Computed values

Compound, Space group, Case, Functional, Remark, Defect formation energy [eV]
monoclinic Al2GaIn3P6, "Pm, No. 6", "neutral missing phosphorus atom (VP) (site 2 of 6), 24 atoms per supercell, pure elements as reference", LAK, doubtful: it includes the strain energy of another functional's geometry, 3.16